First-principles data

[SCAN+rVV10] Fe1 Ga1 Ir1 Ti1 (space group #216), Pd-on-Ir substitution, 1 out of 8 (remark: doubtful): total spin moment m_s of the cell = 1.094 μ_B, maximum local spin moment = 0.816 μ_B